First-principles data

Formula & Space group & Case & Functional & Remark & ΔE$_{f}$ [eV] \\
\hline
In$_{2}$Ga$_{2}$S$_{5}$Se & No. 5 & neutral sulfur monovacancy (site 2 of 3), 30-atom supercell, elemental reference states & optB88-vdW & doubtful: it includes the strain energy of another functional's geometry & 2.80 \\
Nb$_{8}$Al intermetallic & No. 69 & neutral niobium monovacancy (next to 1 Al and 13 Nb), aluminum-rich, 36 atoms/cell & SG4 & doubtful: it includes the strain energy of another functional's geometry & 3.17 \\
W$_{4}$STe$_{7}$ & No. 8 & neutral tellurium-on-tungsten antisite defect (site 3 of 4), 24-atom supercell, elemental reference states & rev-vdW-DF2 & doubtful: it includes the strain energy of another functional's geometry & 2.91 \\
TiNb$_{2}$Al$_{2}$ intermetallic & No. 127 & neutral titanium monovacancy, 30-atom supercell, elemental reference states & DFT (r2SCAN) & - & 4.04 \\
KMnSbCl$_{6}$ & No. 149 & neutral copper interstitial defect, 27-atom supercell, elemental reference states & revTPSS & doubtful: it includes the strain energy of another functional's geometry & 1.74 \\
SnGe$_{10}$Si & No. 8 & neutral silicon self-interstitial, 36-atom supercell, elemental reference states & hybrid DFT (HSE06) & doubtful: it includes the strain energy of another functional's geometry & 3.77 \\
SrIrIn$_{6}$ intermetallic & No. 51 & neutral iridium monovacancy, 32-atom supercell, elemental reference states & hybrid DFT (HSE06) & doubtful: it includes the strain energy of another functional's geometry & 1.71 \\
Na$_{2}$H$_{4}$AlO$_{4}$Cl & No. 129 & neutral aluminum-on-sodium antisite defect, 48-atom supercell, elemental reference states & r²SCAN+D4 & doubtful: the cell's symmetry or starting geometry may have kept it from a lower structure & 5.31 \\
PbPoMnO$_{6}$ & No. 149 & neutral lead self-interstitial, 27-atom supercell, elemental reference states & TM & doubtful: it includes the strain energy of another functional's geometry & -0.64 \\
indium aluminum antimonide In$_{2}$Al$_{5}$Sb$_{7}$ & No. 119 & neutral copper interstitial defect, 28-atom supercell, elemental reference states & DFT (r2SCAN) & - & 1.59 \\
PbCd$_{5}$S$_{2}$Se$_{4}$ & No. 8 & neutral hydrogen interstitial defect, 36-atom supercell, elemental reference states & MACE-MPA-0 (machine-learned potential) & - & 0.53 \\
Pb$_{4}$S$_{3}$Se & No. 47 & neutral lead self-interstitial, 32-atom supercell, elemental reference states & PET-OMat-S (machine-learned potential) & doubtful: it includes the strain energy of another functional's geometry & 2.94 \\
calcium bismuth tantalum oxide Ca$_{2}$BiTaO$_{6}$ & No. 148 & neutral oxygen self-interstitial, 30-atom supercell, elemental reference states & GAM & doubtful: it includes the strain energy of another functional's geometry & 0.67 \\
Ge$_{6}$S$_{3}$SeTe$_{2}$ & No. 6 & neutral germanium monovacancy (site 5 of 6), 24-atom supercell, elemental reference states & DFT-PBEsol & - & 0.40 \\
strontium gold arsenide Sr$_{8}$AuAs$_{5}$ & No. 82 & neutral strontium monovacancy (site 2 of 2), 28-atom supercell, elemental reference states & DFT (r2SCAN) & - & 3.63 \\
Si$_{2}$GeSn & No. 160 & neutral silicon monovacancy (next to 4 Ge), 32-atom supercell, elemental reference states & DFT (r2SCAN) & - & 2.39 \\
cesium thallium zinc antimonide CsTlZn$_{2}$Sb$_{2}$ & No. 164 & neutral zinc monovacancy, 24-atom supercell, elemental reference states & DFT-PBEsol & - & 1.18 \\
Mg$_{7}$Al intermetallic & No. 139 & neutral magnesium self-interstitial, aluminum-rich, 40 atoms/cell & OFR2 & doubtful: it includes the strain energy of another functional's geometry & 1.59 \\
Ga$_{3}$Al$_{3}$PAs$_{5}$ & No. 6 & neutral aluminum monovacancy (site 1 of 3), 24-atom supercell, elemental reference states & DFT (LDA) & doubtful: it includes the strain energy of another functional's geometry & 3.80 \\
SrPdTe & P63/mmc & neutral Pd-on-Te antisite, 24-atom cell, from the pure elements & r²SCAN+SOC & doubtful: it includes the strain energy of another functional's geometry & 2.71 \\
PtCu$_{3}$ intermetallic & No. 12 & neutral copper monovacancy (site 3 of 3), copper-rich, 32 atoms/cell & DFT-PBEsol & - & 1.50 \\
Mg$_{5}$ZnIn$_{2}$ intermetallic & No. 12 & neutral zinc-on-indium antisite defect, 32-atom supercell, elemental reference states & DFT-PBEsol & - & 0.26 \\
AgIn$_{3}$Sb$_{2}$Te$_{2}$ & No. 115 & neutral antimony monovacancy, 32-atom supercell, elemental reference states & r²SCAN+D3(BJ)+SOC & doubtful: it includes the strain energy of another functional's geometry & 2.70 \\
In$_{4}$Ga$_{4}$Se$_{7}$Te & No. 1 & neutral gallium monovacancy (site 2 of 4), 32-atom supercell, elemental reference states & MACE-MPA-0+D3(BJ) (machine-learned potential) & - & 2.04 \\